When TaSiAs (space group #129) is calculated with DFT (r2SCAN), the density of electronic states g(E) within roughly 0.4 eV on either side of the Fermi level is 0.233 states/eV per atom.
When Cu substituting for Ru (site 2 of 2) in NbRu3 (space group P4/mmm) (under -1.6% of biaxial strain in the (001) plane, 1 in 24) is calculated with DFT (r2SCAN), the density of electronic states g(E) within roughly 0.4 eV on either side of the Fermi level is 0.979 states/eV per atom.